With rev-vdW-DF2, we obtain for the reaction Ru(Cp)* + O* → Ru* + cyclo[CH(O)CHCHCHCH]* on Ru(10-15) (remark: the saddle is only one stage's, and another may be higher; the barrier may be far too high, as the path may not begin at the reactant's lowest pose; DFT didn't follow the whole path) a Ru-C separation at the saddle point for the dissociating bond of 2.15 Å, a carbon-oxygen distance in the activated complex (bond being formed) of 1.80 Å, an imaginary frequency of the transition state (magnitude, rigid slab) of 488 cm^-1, a net adsorbate charge at the transition state from Bader analysis of -0.79 e and a ΔZPE‡ (forward) of -0.03 eV.